Simulation summary

Compound & Method & Remark & Desorption rate constant at 200 °C, log10(k/s⁻¹) & Desorption rate constant at 300 °C, log10(k/s⁻¹) & Desorption rate constant at 400 °C, log10(k/s⁻¹) \\
\hline
CHCCHCCF2 on the Al-terminated (001) surface of θ-phase CuAl2 & detailed balance with unit sticking on optB88-vdW//rev-vdW-DF2 & the same calculation in rev-vdW-DF2 missed its lab check on binding energies & -22.1 & -14.8 & -9.7 \\
Al/Ir-terminated IrAl(110) with adsorbed AlH3 & detailed balance with unit sticking on optB88-vdW//rev-vdW-DF2 & the same calculation in rev-vdW-DF2 missed its lab check on binding energies; a bond is so stretched that an adsorbate may be little more than its pieces & -20.3 & -14.0 & -9.6 \\
WI4 adsorbate on W(110) & detailed balance with unit sticking on optB88-vdW//rev-vdW-DF2 & the same calculation in rev-vdW-DF2 missed its lab check on binding energies; some starts fell apart, so it may be short-lived & -54.1 & -41.5 & -32.6 \\
SiI3OC(CH3)(CHC(CH3)(O)) adsorbed on Si-terminated MnP-type RhSi(011) (axes b < a < c) & detailed balance with unit sticking on r2SCAN+rVV10//rev-vdW-DF2 & the same calculation in rev-vdW-DF2 missed its lab check on binding energies; a lower, chelated state may have been missed & -9.2 & -4.2 & -0.6 \\